Computed values

When Ga2Al4O8(O2) (Pnnm) is calculated with r2SCAN + SOC, the valence-band spin splitting Δ$_v$ is 0.00 meV, the valence-band spin-splitting coefficient α is 0.00 eV Å, the SOC-induced conduction-band spin splitting is 0.00 meV and the spin-splitting strength α in the conduction band is 0.00 eV Å.